DFT results

Compound & Symmetry & Functional & Result \\
\hline
Sr3O2(AsO4) & Cmc21, orthorhombic & r2SCAN meta-GGA & mean Bader basin volume (Sr) 17.6 Å³; mean Bader basin volume (As) 8.2 Å³; mean Bader basin volume (O) 17.7 Å³ \\
PdRhIrO6 & P-31c, trigonal & r2SCAN meta-GGA & states at Fermi level with spin-orbit coupling 0.37 per eV per atom \\